DFT results

tetragonal BeCaN₄Si₂ (I4̄, No. 82) / GGA-PBEsol / single-crystal elastic constant C13: 141.4 GPa / single-crystal elastic constant C33: 145.6 GPa / single-crystal elastic constant C44: 93.93 GPa / ν_VRH: 0.318 / longitudinal acoustic velocity (polycrystalline average): 8.694 km s⁻¹ / vt (polycrystal): 4.491 km s⁻¹
trigonal InS₃Si (P3̄1m, No. 162) / rVV10 / single-crystal elastic constant C13: 10.50 GPa / single-crystal elastic constant C33: 38.72 GPa / single-crystal elastic constant C44: 6.73 GPa / ν_VRH: 0.283
tetragonal Au₂ScSn (P4/mmm, No. 123) / HSE / single-crystal elastic constant C13: 87.85 GPa / single-crystal elastic constant C33: 144.1 GPa / single-crystal elastic constant C44: 38.86 GPa / ν_VRH: 0.354 / longitudinal acoustic velocity (polycrystalline average): 3.578 km s⁻¹ / vt (polycrystal): 1.703 km s⁻¹
trigonal AlAs₅Ga₅P (P3m1, No. 156) / GGA-PBEsol / single-crystal elastic constant C13: 31.36 GPa / single-crystal elastic constant C33: 158.3 GPa / single-crystal elastic constant C44: 34.80 GPa / ν_VRH: 0.251 / empirical Vickers hardness estimate: 6.502 GPa / longitudinal acoustic velocity (polycrystalline average): 5.159 km s⁻¹
tetragonal Mg₃MnY₂ (P4/mmm, No. 123) / GGA-PBEsol / single-crystal elastic constant C13: 42.29 GPa / single-crystal elastic constant C33: 54.85 GPa / single-crystal elastic constant C44: 44.80 GPa / highest spin moment of any atom: 3.765 μB / ν_VRH: 0.289 / longitudinal acoustic velocity (polycrystalline average): 4.556 km s⁻¹
tetragonal Mo₃V (P4/mmm, No. 123) / GGA-PBEsol / single-crystal elastic constant C13: 158.5 GPa / single-crystal elastic constant C33: 474.4 GPa / single-crystal elastic constant C44: 92.29 GPa / Drude plasma energy ħω_p averaged over directions: 7.473 eV / bare in-plane plasma frequency ωp,ab: 7.472 eV / intraband plasma frequency ωp (E ∥ c): 7.475 eV
rhombohedral Br₆CdPb (R3̄, No. 148) / HSE / single-crystal elastic constant C13: 14.66 GPa / single-crystal elastic constant C33: 40.66 GPa / single-crystal elastic constant C44: 11.80 GPa / ν_VRH: 0.274 / longitudinal acoustic velocity (polycrystalline average): 2.393 km s⁻¹ / vt (polycrystal): 1.335 km s⁻¹
tetragonal CuGe₂MnY (I4̄m2, No. 119) / GGA-PBEsol / single-crystal elastic constant C13: 84.29 GPa / single-crystal elastic constant C33: 177.2 GPa / single-crystal elastic constant C44: 63.28 GPa / highest spin moment of any atom: 2.884 μB / ν_VRH: 0.280 / longitudinal acoustic velocity (polycrystalline average): 5.110 km s⁻¹